Calculated properties

monoclinic ordered Ca$_{2}$Ta$_{0.5}$Nb$_{0.5}$N$_{3}$ in C2, monoclinic was studied in LDA (remark: doubtful: it includes the strain energy of another functional's geometry), where its energy of formation equals -1.5 eV/atom.